Computed values

| Compound | Space group | System | Functional | Result |
|---|---|---|---|---|
| MgPd$_2$Sn | Fm$\bar{3}$m | (110)-oriented surface, slab: large | RPBE | H adsorption energy (RPBE) -0.11 eV; CO adsorption energy (RPBE) -0.53 eV; energy of adsorption of H minus that of CO using the Hammer–Hansen–Nørskov revised PBE (RPBE) functional 0.42 eV |
| ikunolite (Bi$_4$S$_3$) | R$\bar{3}$m | (0001)-oriented surface | RPBE | H adsorption energy (RPBE) 0.90 eV; OH adsorption energy (RPBE) 0.96 eV; energy of adsorption of H minus that of OH using the Hammer–Hansen–Nørskov revised PBE (RPBE) functional -0.05 eV |
| L12 HfPt$_3$ | Pm$\bar{3}$m | (111)-oriented surface, slab: large | RPBE | H adsorption energy (RPBE) -0.49 eV; CO adsorption energy (RPBE) -1.37 eV; energy of adsorption of H minus that of CO using the Hammer–Hansen–Nørskov revised PBE (RPBE) functional 0.87 eV |
| Ir2SiTe3 | P21 | (001) surface | RPBE | H adsorption energy (RPBE) -0.45 eV |
| NiBi3 | Pnma | (001) surface, slab: large | RPBE | H adsorption energy (RPBE) 0.72 eV |
| LiNi$_{15}$Si$_6$Te$_6$ | P$\bar{3}$1m | (0001)-oriented surface, slab: large | RPBE | H adsorption energy (RPBE) 0.75 eV |
| NiTe$_3$Y$_4$ | P2/c | (121)-oriented surface | RPBE | H adsorption energy (RPBE) -0.86 eV; N adsorption energy (RPBE) -1.89 eV; hydrogen adsorption energy minus nitrogen adsorption energy calculated with the RPBE functional 1.03 eV |
| GaGe$_2$Ni$_6$Sb | Cmcm | (100)-oriented surface | RPBE | H adsorption energy (RPBE) -0.20 eV; Cl adsorption energy (RPBE) -0.72 eV; hydrogen adsorption energy minus chlorine adsorption energy calculated with the RPBE functional 0.53 eV |
| Pd2V5Mo2N6 | P3m1 | (0001) surface | RPBE | H adsorption energy (RPBE) -0.17 eV |
| MoS$_6$Ta$_3$ | P6$_3$/mcm | (0001)-oriented surface, slab: large | RPBE | H adsorption energy (RPBE) -0.44 eV |
| LaNi2Ge2 | I4/mmm | (103) surface | RPBE | H adsorption energy (RPBE) 0.00 eV; S adsorption energy (RPBE) -1.53 eV; hydrogen adsorption energy minus sulfur adsorption energy calculated with the RPBE functional 1.53 eV |
| Ir$_3$Pd$_{13}$Sb$_{16}$ | P2/m | (100)-oriented surface | RPBE | H adsorption energy (RPBE) -0.08 eV; S adsorption energy (RPBE) 0.01 eV; hydrogen adsorption energy minus sulfur adsorption energy calculated with the RPBE functional -0.09 eV |
| C$_9$Zr$_{10}$ | C2/c | - | RPBE | H adsorption energy (RPBE) -0.97 eV |
| B$_2$CaRu$_2$ | Fddd | (111)-oriented surface, slab: large | RPBE | H adsorption energy (RPBE) -0.73 eV; N adsorption energy (RPBE) -0.64 eV; hydrogen adsorption energy minus nitrogen adsorption energy calculated with the RPBE functional -0.09 eV |
| Ir$_2$Pt$_2$Zn | R$\bar{3}$m | (0001)-oriented surface, slab: large | RPBE | H adsorption energy (RPBE) 0.01 eV; OOH adsorption energy (RPBE) 4.61 eV; energy of adsorption of H minus that of OOH using the Hammer–Hansen–Nørskov revised PBE (RPBE) functional -4.60 eV |
| Bi$_{12}$Ca$_{16}$S$_{20}$Sc$_{15}$Ta | R3m | (01$\bar{1}$8)-oriented surface | RPBE | H adsorption energy (RPBE) -0.23 eV |